First-principles data

1. process e⁻ + AcOH → HOCO + CH3⁻ (dissociative attachment, gas phase), parent molecule: acetic acid: r²SCAN-D4//ωB97X-D3(BJ) (remark: not checked against measurements) thermodynamic energy threshold E_thr at 0 K 3.90 eV
2. ionization of neutral VO2Cl(H2O)3 in water yielding the VO2Cl(OH)⁻ anion, H⁺ and 2 H2O: PBE0-D3(BJ)/SMD//B3LYP-D4 with 12 explicit outer waters (remark: the same calculation in ωB97M-V/SMD missed its lab check; the method's mean absolute error on like measurements is 2.2 log units) acid ionization constant (pK_a) at 25 °C -5.4
3. the reaction AlH2Br* → AlHBr* + H* on Al-terminated Al3Ti(110): optB88-vdW//rev-vdW-DF2 (remark: the same calculation in rev-vdW-DF2 missed its lab check) E_TS − E_IS, with the adsorbed reactant as initial state 0.43 eV, energy of the activated complex relative to the reactant in the gas phase -1.47 eV
4. hexagonal N1 Ta1 [P-6m2, no. 187], silver atom occupying a nitrogen lattice site, rich limits set by the pure elements or spontaneous vacancies, ignoring other compounds: optB86b-vdW on r²SCAN geometries (remark: not checked against measurements; may not be converged with the cell's size) Ag impurity formation energy in the Ta-rich limit, referenced to bulk Ag 9.66 eV, Ag impurity formation energy in the N-rich limit, referenced to bulk Ag 12.33 eV
5. SiO2 (silicon(IV) oxide) [P3121], α-quartz structure, in uniaxial strain normal to (11-20), lateral lattice held: DFT (r2SCAN) σ_true at 1.2% tensile strain 1.06 GPa, σ_true at 3% tensile strain 2.69 GPa, σ_true at 6% tensile strain 5.81 GPa, σ_true at 9% tensile strain 9.71 GPa, σ_true at 12% tensile strain 14.5 GPa, σ_true at 15% tensile strain 20.3 GPa
6. amorphous indium gallium zinc oxide with an atomic ratio of In:Ga:Zn = 1:3:2, In atom (bonded to 5 O; 3.72 Å from the defect) at an O vacancy holding one H (charge -1; as H on metal; the missing O was bonded to 2 In, 1 Ga and 1 Zn; nearest metals Ga at 1.8 Å, In at 1.9 Å, Zn at 2.6 Å, In at 3.0 Å and Ga at 3.6 Å): HSE06 on r²SCAN geometries (remark: such values missed their lab check, which had only other elements; a learned potential made the glass; it may ionize in a larger cell; metals trap two of the electrons, and in HSE06 such forms are almost never as stable as charge +1) ¹¹⁵In quadrupole coupling C_Q (eQV_zz/h) -312 MHz
7. alpha-Al2O3 [R-3c], C on O's site next to C on O's site, charge -2, atom: Al with 3 O at 1.83 to 1.92 Å and 2 C at 1.86 to 1.93 Å, 1.9 Å from the defect: PBEsol ΔSCF on r²SCAN geometries (remark: such values missed their lab check, which had only other elements) Al 2p XPS chemical shift relative to the defect-free host -2.70 eV
8. amorphous indium gallium zinc oxide with an atomic ratio of In:Ga:Zn = 1:4:1, Ga atom (bonded to 4 O; 2.77 Å from the defect) at interstitial H (charge +1; as a hydroxyl; nearest metals Ga at 2.4 Å, Ga at 2.6 Å, In at 2.6 Å, Ga at 2.8 Å and Ga at 2.9 Å): HSE06 on r²SCAN geometries (remark: such values missed their lab check; a learned potential made the glass; includes a lasting rearrangement of the glass) ⁷¹Ga C_Q -16.6 MHz
9. AlI(CH3CH(CH2)CH3)2 adsorbed on the Al termination of γ-TiAl(110): detailed balance with unit sticking on rev-vdW-DF2 (remark: this method missed its lab check on binding energies; some starts fell apart, so it may be short-lived) log₁₀ of the desorption rate coefficient in s⁻¹ at 200 °C 3.1, log₁₀ of the desorption rate coefficient in s⁻¹ at 300 °C 5.9, log₁₀ of the desorption rate coefficient in s⁻¹ at 400 °C 7.8
10. InGaZnO4 (amorphous, quench rate = 3 K/ps), O atom (bonded to 1 In, 1 Ga and 1 Zn; 2.79 Å from the defect) at an O vacancy holding two H (charge +2; as one H on metal and a hydroxyl; the missing O was bonded to 1 In, 1 Ga and 2 Zn; nearest metals Ga at 1.9 Å, Zn at 2.1 Å, Zn at 2.5 Å, In at 2.6 Å and Ga at 3.5 Å): HSE06 on r²SCAN geometries (remark: such values missed their lab check; a learned potential made the glass; includes a lasting rearrangement of the glass) C_Q(¹⁷O) 5.48 MHz
11. EI fragmentation pathway SeF + e⁻ → Se⁺ + F + 2e⁻ (gas phase): r²SCAN-D4//ωB97X-D3(BJ) (remark: not checked against measurements) thermodynamic energy threshold E_thr at 0 K 13.27 eV
12. bare C54-TiSi2(001), reaction [C2H5O]* + MoO2Cl2 → Cl* + [C2H5O]MoO2Cl at a full inhibitor layer of ethanol (bound by EtOH → C2H5O* + H*; 5.1 per nm²), 1.57 nm² cell: optB88-vdW//r²SCAN+rVV10 (remark: not checked against measurements; other bonds change too; the slab has a lower form) ΔE_rxn (separated reactants → adsorbed products) -0.67 eV, reaction energy from the separated reactants to the separated products 0.03 eV
13. reaction Al(CH3CH(CH2)CH3)2I* → Al(CH3CH(CH2)CH3)I* + CH3CH(CH2)CH3* on Al-terminated θ-CuAl2(001): harmonic transition-state theory on rev-vdW-DF2 (remark: this method missed its lab check on barriers; an earlier saddle may be higher; no saddle was found on the path) log10(k_f/s⁻¹) at 200 °C 9.8, log10(k_f/s⁻¹) at 300 °C 10.5, log10(k_f/s⁻¹) at 400 °C 11.0, base-10 logarithm of the per-site reverse rate constant in s⁻¹ at 300 °C and unit coverages 9.4, reactive sticking coefficient at 300 °C (log10) 0.0
14. Si–N bond cleavage in the silicon nitride cluster model Si(NH2)2(OH)-NHSiH3 by HF with acetic acid in aqueous solution, 3 further explicit waters, etchant at 1 mol/L, its parts already together, associative path: PBE0-D3(BJ)/SMD//B3LYP-D4 (remark: this method missed its lab check; probably overstates the barrier, as another protonated group would leave first; a lower path may exist; ωB97M-V's Si-N barriers are far below those from measured etch rates) activation free energy at 25 °C (largest rise from the reactants or any earlier minimum, on or off the pathway) 60.1 kJ mol⁻¹, lg(k/s⁻¹) per bond from Eyring theory at 25 °C and c(preassociated etchant) = 1 mol/L 2.3
15. CF2 on hydroxylated hexagonal La2O3(0001) at 10.0 OH nm⁻², coverage 0.83 per nm², intact: r²SCAN+rVV10 (remark: one of several forms of this termination; the surface is metastable, as it has a lower form; at best metastable, as a reacted form is lower in r2SCAN+rVV10; a bond of the surface opens) net Bader charge of the adsorbate -0.19 e, adsorption-induced vacuum level shift 0.52 eV
16. RhSi (rhodium monosilicide) [P213], native rhodium interstitial (Rh_i): RPBE (remark: not checked against measurements) effective energy of formation of the defect at 300 °C, stoichiometric crystal 3.74 eV
17. gas-phase silylation CoCp(CO)2 + SiH4 → Co(SiH3)(CO)2 + CpH: transition-state theory with Eckart tunneling on PW6B95-D3(BJ)//ωB97X-D3(BJ) (remark: not checked against measurements; needs a change of spin, so may be far slower) log10 of the HPL rate coefficient (cm³ molecule⁻¹ s⁻¹) on the triplet PES at 100 °C -35.3, log10 of the HPL rate coefficient (cm³ molecule⁻¹ s⁻¹) on the triplet PES at 200 °C -30.4, log10 of the HPL rate coefficient (cm³ molecule⁻¹ s⁻¹) on the triplet PES at 300 °C -27.1, log10 of the HPL rate coefficient (cm³ molecule⁻¹ s⁻¹) on the triplet PES at 400 °C -24.8
18. N_O in amorphous In-Ga-Zn-O (In:Ga:Zn = 3:2:1), at an O site originally bonded to Ga at 1.91 Å, In at 2.17 Å, In at 2.21 Å, Zn at 2.24 Å: hybrid DFT (HSE06) (remark: a learned potential made the glass; not checked against measurements, and a related check on crystals missed; the RPA puts such levels lower in energy; one site in one model) trap depth E_c − E_t (1+/1−) 0.96 eV
19. isolated slab with 6 metal-atom layers built from bulk P42/nmc Hf0.5Zr0.5O2 in the (001) orientation, indexed on a 3.6 × 3.6 × 5.2 Å cell, Hf and Zr in alternate planes, at -3% biaxial strain, bare: one-shot HSE06 on r²SCAN+rVV10 orbitals and geometries (remark: not checked against measurements) specific surface energy (mean of both faces, relative to the equally strained crystal) 1.21 J/m², energy relative to the unstrained bulk monoclinic (P21/c) phase 540.7 meV per cation, energy of the bulk counterpart under the same strain above the strain-free bulk P21/c phase 238.0 meV per cation
20. Be + Au system (two neutral atoms in free space), lowest electronic state found, relative to the separate atoms: scalar-relativistic ωB97M-V (remark: not checked against measurements) interaction energy ΔE_int at 0.45 Å 702.1 eV, interaction energy ΔE_int at 0.5 Å 515.6 eV, interaction energy ΔE_int at 0.6 Å 294.9 eV, interaction energy ΔE_int at 0.7 Å 177.3 eV, interaction energy ΔE_int at 0.8 Å 109.0 eV, interaction energy ΔE_int at 0.9 Å 66.56 eV
21. a-InZnO (In:Zn = 1:5), Zn atom (bonded to 5 O; 2.37 Å from the defect) at interstitial H (charge +1; as a hydroxyl; nearest metals Zn at 2.3 Å, Zn at 2.4 Å, Zn at 2.4 Å, Zn at 2.5 Å and Zn at 2.9 Å): LAK on r²SCAN geometries (remark: such values missed their lab check; a learned potential made the glass; includes a lasting rearrangement of the glass) ⁶⁷Zn quadrupole coupling C_Q (eQV_zz/h) 20.6 MHz
22. Ti located at the Σ7 (0001) twist grain boundary of hcp Ru, one solute atom per 1.33 nm²: RPBE (remark: the same calculation in r2SCAN missed its lab check) E_seg at the most favorable segregation site, relative to a substitutional site in bulk Ru (negative if bound) -0.34 eV
23. 4H-SiC [P63mc], As on Si's site next to a vacancy of C, on the hexagonal site of Si and the quasi-cubic site of C, net spin 1 μB at charge 0 and 0 μB at charge -1: DD-r²SCAN (remark: such values missed their lab check) PL FWHM (0 K, hole capture, initial charge -1) 0.35 eV
24. bare Rh(111), etch step NF3(g) → 2 F (each on 2 Rh) + F (on 3 Rh) + N (on 3 Rh) (NF3 breaking its N-F bond), 0.99 nm² cell: rev-vdW-DF2//r²SCAN+rVV10 (remark: not checked against measurements; its electronic state is in doubt; r2SCAN+rVV10's magnetism here may be an artefact) reaction barrier with respect to the adsorbed reactant 0.01 eV, TS energy relative to separated reactants -0.40 eV, reverse activation barrier, E_a,rev 5.72 eV, effective barrier, defined as the largest rise from any state to a later state 0.01 eV
25. the gas-phase dissociative electron attachment e⁻ + TiH2Cl2 → TiHCl2 + H⁻: PBE0-D3(BJ)//ωB97X-D3(BJ) (remark: not checked against measurements) thermodynamic energy threshold E_thr at 0 K 1.51 eV
26. isolated slab with 6 metal-atom layers built from bulk P42/nmc ZrO2 in the (001) orientation, indexed on a 3.6 × 3.6 × 5.2 Å cell, with 2 × (O replaced by 2 F) on each face per 26 Å² cell: r²SCAN+rVV10 (remark: the same calculation in HSE06 missed its lab check; it may have no barrier to the lower form; only metastable; the k-mesh can miss a band edge) bulk-referenced IP of the surface with the higher vacuum energy 8.73 eV, IP (bulk VBM, lower-vacuum-level side) 8.70 eV
27. 8-formula-unit anatase TiO2 cell containing 2 In_Ti and 2 Cl_O, lowest arrangement found, stress-free: DFT (LDA) (remark: the same calculation in r2SCAN+rVV10 missed its lab check; the anatase cell is probably only metastable; these methods wrongly put other TiO2 phases below rutile) E − E_rutile 71.6 meV per formula unit
28. the gas-phase dissociation ZrCl2Br⁻ → ZrClBr⁻ + Cl: ωB97M-V//ωB97X-D3(BJ) (remark: not checked against measurements; a ground state's spin is unsure; spin-contaminated) dissociation energy at 0 K 5.11 eV
29. gaseous P2H4, name: diphosphane: ωB97X-D3(BJ) zero-point vibrational energy 0.981 eV, harmonic wavenumber of the lowest-frequency vibration 218 cm-1, highest harmonic vibrational frequency 2467 cm-1
30. diamond cubic elemental silicon, nitrogen on a lattice site (NSi), with the pure elements as reservoirs: rev-vdW-DF2 with HSE06 band edges (remark: not checked against measurements) formation energy with the Fermi level at midgap 1.32 eV, defect charge state q (E_F at midgap) 0.00 e
31. silver cluster containing 6 atoms, supported on molybdenum(110), lowest heaped or upright form: r²SCAN+rVV10 closest Ag···Ag contact within the cluster 2.66 Å, minimum distance to surface Mo atoms 2.72 Å, net Bader charge of the cluster -1.08 e, Hirshfeld net spin population N↑ − N↓ of the cluster 0.0 μ_B, E_adh, frozen free-cluster reference (positive = bound) 10.31 eV
32. reaction between adsorbed Cu(acac)2 and one oxygen adatom on Cu(111) yielding surface-bound Cu(CH3C(O)CHC(CH2)O)(acac) and OH species, acac: acetylacetonate: RPBE//rev-vdW-DF2 (remark: this method puts whole depositions too far uphill) reaction energy at infinite separation of the adsorbed species 0.02 eV